DFT results

Task: estimate the r2SCAN+rVV10 result for (benzene)(1,3-cyclohexadiene)ruthenium adsorbed on amorphous TiO2 with 4.1 OH per nm² (1.46 nm² cell) (remark: one patch of a glass that a learned potential made).
Answer: minimum Ru(molecule)–H(surface) distance 2.56 Å and q_Bader of the adsorbed molecule 0.11 e

Task: estimate the r2SCAN+rVV10 result for bis(cyclopentadienyl)ruthenium adsorbed on H-passivated Si(100)-2×1 with each dimer atom bonded to one H (1.18 nm² surface unit cell).
Answer: minimum Ru(molecule)–H(surface) distance 3.23 Å

Q: What does r2SCAN+rVV10 give for bis(ethylcyclopentadienyl)ruthenium adsorbed on a full inhibitor layer of butanethiol (bound by BuSH + OH* → C4H9S* + H2O; 3.3 per nm²), less one molecule per cell, on non-crystalline HfO2 with 6.7 surface OH groups per square nanometer (1.19 nm² surface unit cell) (remark: one patch of a glass that a learned potential made)?
A: The minimum Ru(molecule)–H(surface) distance is 2.86 Å, the Ru height of the precursor above the pristine layer's top heavy atom is 0.0 Å and the q_Bader of the adsorbed molecule is 0.02 e.

Q: What does r2SCAN+rVV10 give for bis(ethylcyclopentadienyl)ruthenium adsorbed on a-Si2N2O with NH2, OH and NH surface densities of 1.7, 3.4 and 3.4 nm⁻² (1.18 nm² surface unit cell) (remark: one patch of a glass that a learned potential made; the slab has a lower form)?
A: The minimum Ru(molecule)–H(surface) distance is 2.87 Å and the q_Bader of the adsorbed molecule is 0.04 e.